[GGA-PBEsol] KAs₄O₆Br (P6/mmm): lowest ω_opt(Γ) (< 0 if imaginary) = 26.49 cm-1